DFT results

Task: estimate the DFT (LDA) result for a neutral vacancy on the selenium sublattice (site 6 of 6) in Cd3HgZnSe5 (No. 8) (supercell size: 40 atoms).
Answer: calculated maximum bandgap in the neighbourhood of the Fermi energy 0.782 eV and calculated energy of the lowest unoccupied state relative to the highest occupied state 0.782 eV

Task: estimate the DFT-PBEsol result for WMo3SeTe7 (No. 156).
Answer: calculated maximum bandgap in the neighbourhood of the Fermi energy 0.506 eV and calculated energy of the lowest unoccupied state relative to the highest occupied state 0.506 eV

Task: estimate the DFT-PBEsol result for a neutral S vacancy (site 2 of 2) in KS (P-62m) (36-atom cell).
Answer: calculated maximum bandgap in the neighbourhood of the Fermi energy 1.546 eV and calculated energy of the lowest unoccupied state relative to the highest occupied state 1.546 eV

Task: estimate the HSEsol result for Ba4Zr2HfTiO12 (No. 107).
Answer: calculated maximum bandgap in the neighbourhood of the Fermi energy 4.118 eV and calculated energy of the lowest unoccupied state relative to the highest occupied state 4.118 eV

Q: What does r2SCAN+D3(BJ) give for a substitutional antimony impurity at the silicon site in Ge3Si3N8 (No. 174) (on 1 of 6 sublattice sites)?
A: The calculated maximum bandgap in the neighbourhood of the Fermi energy is 1.547 eV and the calculated energy of the lowest unoccupied state relative to the highest occupied state is 0.000 eV.

Task: estimate the PBE0 result for a neutral F interstitial in La2Ti2O7 (Cmc21) (44-atom cell) (remark: doubtful).
Answer: calculated maximum bandgap in the neighbourhood of the Fermi energy 3.162 eV
As measured, undoped La2Ti2O7 (P21) has an optical gap of 4.0 eV.

Q: What does DFT-HSE06 give for a neutral vacancy on the oxygen sublattice (next to 1 Ti and 2 Zr) in HfZr2TiO8 (No. 21) (supercell size: 36 atoms)?
A: The calculated maximum bandgap in the neighbourhood of the Fermi energy is 3.099 eV and the calculated energy of the lowest unoccupied state relative to the highest occupied state is 1.536 eV.

Q: What does PBE0 give for a neutral vacancy on the manganese sublattice in Li2MnN2 (No. 164) (supercell size: 45 atoms) (remark: doubtful)?
A: The calculated maximum bandgap in the neighbourhood of the Fermi energy is 1.063 eV.